First-principles data

At the LDA level, Gd-doped tetragonal (P42/nmc) Hf0.5Zr0.5O2 with Gd on 6.25% of cation sites and compensating vacancies on 1.56% of O sites (relaxed lattice parameters and positions (zero stress), one Hf15Zr15Gd2O63 SQS, no configurational averaging) (remark: not checked against measurements; the cell is held, and may deform if free) shows an average high-frequency dielectric constant ε_∞ of 5.35.
At the r²SCAN level, O-deficient t-HfO2 (P42/nmc) with 1.56% of O sites vacant and uncompensated (epitaxially matched to polar-phase (001) at 0% in-plane biaxial strain, oriented to minimize its own energy, Hf32O63 cell) (remark: not checked against measurements) shows an average high-frequency dielectric constant ε_∞ of 4.86.
According to r²SCAN, tetragonal P42/nmc ZrO2 (in-plane lattice fixed to the polar phase's (111) plane at +2% biaxial strain, most stable orientation of this phase) (remark: not checked against measurements) has an average high-frequency dielectric constant ε_∞ of 5.04.
According to HSE, HfO2:Si (Pca2₁, Si on 6.25% of cation sites) (relaxed lattice parameters and positions (zero stress), one Hf30Si2O64 SQS, no configurational averaging) (remark: not checked against measurements) has an average high-frequency dielectric constant ε_∞ of 4.33.